Computed values

Task: estimate the r²SCAN result for BaAl2P2 (space group P21/m).
Answer: elastic constant C11 88.9 GPa, elastic constant C12 43.7 GPa, elastic constant C13 30.6 GPa, elastic constant C22 120 GPa, elastic constant C23 15.1 GPa and elastic constant C33 109 GPa

Task: estimate the r²SCAN result for Sc2Cu2Ga (space group P4/mbm).
Answer: elastic constant C11 153 GPa, elastic constant C12 65.8 GPa, elastic constant C13 82.5 GPa, elastic constant C33 119 GPa, elastic constant C44 62.7 GPa and elastic constant C66 45.1 GPa

Q: What does r²SCAN give for Ta2V2C3 (space group C2/m)?
A: The elastic constant C46 is -27.7 GPa.

Q: What does r²SCAN+rVV10 give for C6H8GdNO9S (space group P-1)?
A: The elastic constant C24 is 1.9 GPa, the elastic constant C25 is -0.7 GPa, the elastic constant C26 is -4.6 GPa, the elastic constant C34 is 5.3 GPa, the elastic constant C35 is 0.3 GPa and the elastic constant C36 is -1.1 GPa.

Task: estimate the r²SCAN result for LaPt3B (space group P4mm).
Answer: elastic constant C11 248 GPa, elastic constant C12 152 GPa, elastic constant C13 133 GPa, elastic constant C33 253 GPa, elastic constant C44 56.8 GPa and elastic constant C66 103 GPa

Task: estimate the r²SCAN+U result for ZnCrAsO6 (space group P42nm).
Answer: elastic constant C11 283 GPa, elastic constant C12 170 GPa, elastic constant C13 155 GPa, elastic constant C33 375 GPa, elastic constant C44 79.6 GPa and elastic constant C66 187 GPa

Task: estimate the r²SCAN result for Sc5Ni4Cu (space group P4/mmm).
Answer: elastic constant C11 165 GPa, elastic constant C12 87.7 GPa, elastic constant C13 86.7 GPa, elastic constant C33 159 GPa, elastic constant C44 49.4 GPa and elastic constant C66 49.7 GPa

Task: estimate the r²SCAN result for LiNi2Si (space group Fm-3m).
Answer: elastic constant C11 202 GPa, elastic constant C12 148 GPa and elastic constant C44 126 GPa

Q: What does r²SCAN+rVV10 give for Ag2SnSe2S (space group Cmc21)?
A: The elastic constant C11 is 50.1 GPa, the elastic constant C12 is 42.8 GPa, the elastic constant C13 is 35.9 GPa, the elastic constant C22 is 70.5 GPa, the elastic constant C23 is 42.1 GPa and the elastic constant C33 is 80.3 GPa.

Task: estimate the r²SCAN result for CaC6 (space group P63/mmc).
Answer: elastic constant C11 757 GPa, elastic constant C12 84.0 GPa, elastic constant C13 37.0 GPa, elastic constant C33 144 GPa and elastic constant C44 21.6 GPa

Task: estimate the r²SCAN result for CaPd4Sb2 (space group P42/mnm).
Answer: elastic constant C11 125 GPa, elastic constant C12 96.2 GPa, elastic constant C13 99.8 GPa, elastic constant C33 176 GPa, elastic constant C44 42.9 GPa and elastic constant C66 41.0 GPa

Task: estimate the r²SCAN result for IrSiS (space group P21/c).
Answer: elastic constant C46 -24.1 GPa

Task: estimate the r²SCAN result for La8Ge5S (space group I-4).
Answer: elastic constant C16 -4.1 GPa

Task: estimate the r²SCAN result for YRuP (space group P-62m).
Answer: elastic constant C11 251 GPa, elastic constant C12 99.4 GPa, elastic constant C13 102 GPa, elastic constant C33 280 GPa and elastic constant C44 96.6 GPa

Task: estimate the r²SCAN result for MgPtIn (space group P-62m).
Answer: elastic constant C11 157 GPa, elastic constant C12 106 GPa, elastic constant C13 87.2 GPa, elastic constant C33 77.5 GPa and elastic constant C44 47.2 GPa

Task: estimate the r²SCAN+rVV10 result for C10H9ClO3 (space group P-1).
Answer: elastic constant C11 21.0 GPa, elastic constant C12 16.8 GPa, elastic constant C13 13.3 GPa, elastic constant C22 28.3 GPa, elastic constant C23 6.6 GPa and elastic constant C33 26.4 GPa